With GGA-PBE, we obtain for Be4IrCo3 (space group Cmmm, no. 65) a mass density of 8.96 g/cm3, an energy relative to competing phases of 15 meV per atom, a cohesion energy of 5.02 eV/atom and an electronic DOS g(EF) of 0.83 per eV per atom. With GGA-PBEsol, we obtain for Zr2Fe3Ni9P7 (space group P-6) a mass density of 7.50 g/cm3 and an electronic DOS g(EF) of 0.62 per eV per atom.